First-principles data

InGaZnO4 in the amorphous state, O atom (bonded to 4 In; 3.58 Å from the defect) at interstitial H (charge -1; as a hydroxyl; nearest metals Ga at 2.3 Å, In at 2.4 Å, Ga at 2.4 Å, Ga at 2.6 Å and In at 3.0 Å) / DFT-r2SCAN (remark: not checked against measurements; a learned potential made the glass; metals trap two of the electrons, and in HSE06 such forms are almost never as stable as charge +1; includes a lasting rearrangement of the glass; without the cell's charged background, about 0.2 eV higher per unit of positive charge; with the core hole its sign may differ) / O 1s binding energy shift in the initial-state approximation, relative to the O mean in the pristine film: 0.51 eV / defect-induced initial-state shift in the O 1s binding energy of the same atom: 0.09 eV